Relaxed structures from a DFT study of the aqueous oxidation of the Si-Si bond of Si(OH)3-SiF3 (a cluster model of silicon) by peracetic acid; 3 further explicit waters, multistep oxidation

They can include metastable forms and fragments. Learned potentials proposed many of the starting structures.

The reactants' complex (2 C, 3 F, 13 H, 9 O and 2 Si atoms, singlet), relaxed in B3LYP-D4 in a continuum of water:
29
pbc="F F F"
O 1.321 -1.036 1.809
Si -0.138 -0.38 2.07
O -0.429 1.012 1.262
O -0.244 -0.062 3.676
Si -1.726 -2 1.49
F -1.146 -3.405 0.977
F -2.812 -1.547 0.399
F -2.628 -2.417 2.759
O -0.209 -1.227 -0.817
O -1.011 -1.051 -1.984
C -1.584 0.168 -2.057
C -2.463 0.275 -3.263
O -1.401 1.048 -1.238
O 1.751 2.77 0.936
O 3.145 0.486 0.586
O 2.16 -0.664 -1.672
H 2.053 -0.502 1.392
H -0.712 0.959 0.311
H -1.037 0.378 4.021
H 2.608 -0.201 -0.921
H -3.496 0.426 -2.916
H -2.41 -0.621 -3.893
H -2.16 1.164 -3.836
H 0.925 2.273 1.122
H 1.929 3.277 1.743
H 4.073 0.498 0.867
H 2.785 1.402 0.73
H 0.731 -1.008 -1.161
H 2.125 -0.016 -2.392

The products' complex (2 C, 3 F, 13 H, 9 O and 2 Si atoms, singlet), relaxed in B3LYP-D4 in a continuum of water:
29
pbc="F F F"
O 1.922 0.796 0.14
Si 0.569 1.436 -0.517
O 0.36 3.004 -0.173
O 0.602 1.278 -2.123
Si -1.375 -0.356 1.181
F -0.39 -1.457 1.755
F -1.878 0.48 2.432
F -2.644 -1.106 0.606
O -0.711 0.572 0.092
O -0.257 -1.112 -3.073
C -0.83 -1.953 -2.377
C -2.195 -2.491 -2.685
O -0.296 -2.45 -1.279
O 0.173 3.299 2.532
O 1.883 1.114 2.776
O 2.179 -1.791 -0.783
H 1.993 0.849 1.139
H 0.285 3.241 0.785
H 0.382 0.395 -2.508
H 1.474 0.384 3.266
H -2.874 -2.228 -1.859
H -2.157 -3.59 -2.74
H -2.572 -2.074 -3.626
H 0.465 4.129 2.942
H -0.737 3.168 2.844
H 1.256 1.869 2.854
H 0.66 -2.138 -1.123
H 2.203 -0.887 -0.388
H 2.511 -2.382 -0.089

An intermediate (2 C, 3 F, 13 H, 9 O and 2 Si atoms, singlet), relaxed in B3LYP-D4 in a continuum of water:
29
pbc="F F F"
O 0.939 -2.781 -0.258
Si 0.097 -2.324 1.068
O -1.488 -2.152 0.553
O 0.071 -3.59 2.119
Si 0.925 -0.372 2.118
F 0.016 0.68 2.982
F 2.46 0.187 2.01
F 1.3 -1.277 3.506
O 0.466 0.427 0.561
O 0.725 1.858 0.538
C -0.316 2.569 0.1
C -0.022 4.038 0.131
O -1.373 2.083 -0.274
O 1.548 -0.597 -1.773
O -0.74 -0.602 -3.215
O -2.121 -0.26 -1.129
H 1.242 -2.084 -0.89
H -2.188 -2.203 1.225
H 0.596 -3.497 2.93
H -0.878 -1.472 -3.622
H 1.004 4.247 0.456
H -0.195 4.448 -0.875
H -0.737 4.512 0.821
H 2.451 -0.345 -2.02
H 1.298 -0.035 -1.005
H 0.174 -0.624 -2.833
H -1.773 0.6 -0.729
H -1.897 -1.005 -0.483
H -1.582 -0.429 -2.009
